{"formula": "NiCu", "sg": "P-6m2", "case": "(11-20) surface, 6.2 Å film", "xc": "PBEsol", "work function Φ [eV]": 4.66}